First-principles data

Q: What does DFT-PBEsol give for a neutral selenium vacancy in AgSe in F-43m, No. 216 (cell size N_atoms = 32)?
A: The average outward displacement of the defect's nearest neighbors is 0.677 Å and the largest displacement magnitude among host-lattice atoms is 0.677 Å.

Q: What does DFT-PBE give for a neutral silicon vacancy (site 4 of 4) in ordered Si0.5Ge0.5 in Pm, No. 6 (cell size N_atoms = 32)?
A: The average outward displacement of the defect's nearest neighbors is -0.211 Å and the largest displacement magnitude among host-lattice atoms is 0.580 Å.

Task: estimate the DFT-PBEsol result for a neutral Ta vacancy (site 3 of 3) in TiTa3Nb2N6 in Pm (24-atom cell).
Answer: average outward displacement of the defect's nearest neighbors 0.073 Å and largest displacement magnitude among host-lattice atoms 0.087 Å

Task: estimate the DFT-PBEsol result for a neutral aluminum vacancy (next to 1 As, 1 P and 2 Sb) in Al3PAsSb in Cm, No. 8 (cell size N_atoms = 54).
Answer: average outward displacement of the defect's nearest neighbors -0.254 Å and largest displacement magnitude among host-lattice atoms 0.482 Å

Task: estimate the DFT-PBEsol result for a neutral gallium vacancy in CuAu-I ordered In0.5Ga0.5As in P-4m2, No. 115 (cell size N_atoms = 32).
Answer: average outward displacement of the defect's nearest neighbors -0.303 Å and largest displacement magnitude among host-lattice atoms 0.315 Å

Q: What does DFT-PBE give for a neutral antimony vacancy in AlInNSb in P3m1, No. 156 (cell size N_atoms = 36)?
A: The average outward displacement of the defect's nearest neighbors is -0.465 Å and the largest displacement magnitude among host-lattice atoms is 0.546 Å.

Task: estimate the DFT-PBE result for a neutral gallium vacancy (site 4 of 6) in Ga2NP in P3m1, No. 156 (cell size N_atoms = 36) (remark: doubtful: the result may have an error that comes from the set-up or the analysis).
Answer: average outward displacement of the defect's nearest neighbors 0.108 Å

Task: estimate the DFT-r2SCAN result for a neutral tin vacancy (next to 4 Sn) in ordered Ge0.4Sn0.6 in C2/m, No. 12 (cell size N_atoms = 30).
Answer: average outward displacement of the defect's nearest neighbors -0.505 Å and largest displacement magnitude among host-lattice atoms 0.612 Å

Q: What does DFT-r2SCAN give for a neutral barium antisite on the molybdenum site in cubic perovskite MoBaO3 (cell size N_atoms = 35)?
A: The average outward displacement of the defect's nearest neighbors is 0.305 Å and the largest displacement magnitude among host-lattice atoms is 0.308 Å.

Task: estimate the DFT-PBEsol result for a neutral Au-on-Li antisite (next to 3 As, 4 Au, 3 Ga and 4 Li) in Li4Au2GaAs in R3m (32-atom cell).
Answer: average outward displacement of the defect's nearest neighbors 0.019 Å and largest displacement magnitude among host-lattice atoms 0.278 Å

Q: What does DFT-r2SCAN give for a neutral magnesium vacancy (site 2 of 2) in ZnCdMg4O6 in P2/m, No. 10 (cell size N_atoms = 24)?
A: The average outward displacement of the defect's nearest neighbors is 0.169 Å and the largest displacement magnitude among host-lattice atoms is 0.255 Å.

Q: What does DFT-PBEsol give for a neutral hafnium vacancy (site 1 of 2) in ordered Hf0.75Zr0.25O2 in I-42m, No. 121 (cell size N_atoms = 24)?
A: The average outward displacement of the defect's nearest neighbors is 0.280 Å and the largest displacement magnitude among host-lattice atoms is 0.370 Å.

Task: estimate the DFT-PBE result for a neutral Se-on-S antisite in Cd2SSe in R-3m (28-atom cell).
Answer: average outward displacement of the defect's nearest neighbors 0.066 Å and largest displacement magnitude among host-lattice atoms 0.069 Å

Task: estimate the DFT-PBE result for a neutral silicon vacancy in ordered Ni3Ge0.5Si0.5 in P4/mmm, No. 123 (cell size N_atoms = 32).
Answer: average outward displacement of the defect's nearest neighbors 0.004 Å and largest displacement magnitude among host-lattice atoms 0.079 Å

Task: estimate the DFT-PBEsol result for a neutral silicon vacancy (site 2 of 2) in LaSi2NbO8 in I-4m2, No. 119 (cell size N_atoms = 36).
Answer: average outward displacement of the defect's nearest neighbors -0.219 Å and largest displacement magnitude among host-lattice atoms 0.551 Å

Task: estimate the DFT-r2SCAN result for a neutral P-on-Al antisite (site 3 of 4) in In2Al4P3As3 in Cm (36-atom cell).
Answer: average outward displacement of the defect's nearest neighbors 0.071 Å and largest displacement magnitude among host-lattice atoms 0.137 Å

Task: estimate the DFT-PBEsol result for a neutral sodium vacancy (site 2 of 6) in WSnNa6O8 in P2, No. 3 (cell size N_atoms = 32).
Answer: average outward displacement of the defect's nearest neighbors 0.107 Å and largest displacement magnitude among host-lattice atoms 0.155 Å

Task: estimate the DFT-PBEsol result for a neutral indium antisite on the aluminum site in Al2GaInN4 in P-42m, No. 111 (cell size N_atoms = 32).
Answer: average outward displacement of the defect's nearest neighbors 0.208 Å and largest displacement magnitude among host-lattice atoms 0.208 Å

Q: What does DFT-PBEsol give for a neutral cesium vacancy in KCsH2F4 in I422, No. 97 (biaxially strained by -1.5% in the (001) plane, cell of 32 atoms)?
A: The average outward displacement of the defect's nearest neighbors is 0.029 Å and the largest displacement magnitude among host-lattice atoms is 0.951 Å.

Q: What does DFT-r2SCAN give for a neutral platinum vacancy in PtBaSb in P-6m2, No. 187 (cell size N_atoms = 24)?
A: The average outward displacement of the defect's nearest neighbors is 0.029 Å and the largest displacement magnitude among host-lattice atoms is 0.029 Å.

Task: estimate the DFT-PBE result for a neutral aluminum antisite on the ruthenium site in Al2AgNiRu in I4mm, No. 107 (cell size N_atoms = 25).
Answer: average outward displacement of the defect's nearest neighbors 0.067 Å and largest displacement magnitude among host-lattice atoms 0.143 Å

Q: What does DFT-PBE give for a neutral ruthenium vacancy in RuAlLa in Imma, No. 74 (biaxially strained by +2.25% in the (001) plane (ordered-cell indices), supercell of 24 atoms)?
A: The average outward displacement of the defect's nearest neighbors is 0.051 Å and the largest displacement magnitude among host-lattice atoms is 0.215 Å.

Q: What does DFT-PBEsol give for a neutral hafnium antisite on the indium site in InHf3N4 in Pm-3m, No. 221 (cell size N_atoms = 32)?
A: The average outward displacement of the defect's nearest neighbors is -0.014 Å and the largest displacement magnitude among host-lattice atoms is 0.050 Å.

Task: estimate the DFT-PBEsol result for a neutral niobium vacancy (site 2 of 4) in Nb4TaHfN6 in Amm2, No. 38 (cell size N_atoms = 24).
Answer: average outward displacement of the defect's nearest neighbors 0.074 Å and largest displacement magnitude among host-lattice atoms 0.094 Å

Q: What does DFT-PBEsol give for a neutral Al vacancy in LiAl in I41/amd (under -0.75% of biaxial strain in the (001) plane, 32-atom cell)?
A: The average outward displacement of the defect's nearest neighbors is -0.204 Å and the largest displacement magnitude among host-lattice atoms is 0.389 Å.

Q: What does DFT-PBEsol give for a neutral Be vacancy (site 4 of 5) in Be5O4S in R3m (40-atom cell)?
A: The average outward displacement of the defect's nearest neighbors is 0.136 Å and the largest displacement magnitude among host-lattice atoms is 0.235 Å.

Q: What does DFT-PBEsol give for a neutral F vacancy in cubic BaF2 in Fm-3m (24-atom cell)?
A: The average outward displacement of the defect's nearest neighbors is 0.022 Å and the largest displacement magnitude among host-lattice atoms is 0.022 Å.

Task: estimate the r²SCAN+rVV10 result for a neutral titanium vacancy in TiMnSe3 in P1, No. 1 (cell size N_atoms = 30).
Answer: average outward displacement of the defect's nearest neighbors 0.046 Å and largest displacement magnitude among host-lattice atoms 0.564 Å

Task: estimate the DFT-PBEsol result for a neutral oxygen vacancy (3-fold site) in SnHfZn2O6 in R3, No. 146 (cell size N_atoms = 40).
Answer: average outward displacement of the defect's nearest neighbors -0.244 Å and largest displacement magnitude among host-lattice atoms 1.064 Å

Q: What does DFT-PBE give for a neutral In-on-Sc antisite (site 1 of 4) in YSc4InN6 in C2 (36-atom cell)?
A: The average outward displacement of the defect's nearest neighbors is 0.064 Å and the largest displacement magnitude among host-lattice atoms is 0.086 Å.

Task: estimate the DFT-r2SCAN result for a neutral hafnium vacancy (site 1 of 2) in Hf3CN2 in C2/m, No. 12 (cell size N_atoms = 30).
Answer: average outward displacement of the defect's nearest neighbors 0.112 Å and largest displacement magnitude among host-lattice atoms 0.129 Å

Task: estimate the DFT-r2SCAN result for a neutral P vacancy (site 2 of 4) in In3Al2P4As in Cm (30-atom cell).
Answer: average outward displacement of the defect's nearest neighbors -0.255 Å and largest displacement magnitude among host-lattice atoms 0.533 Å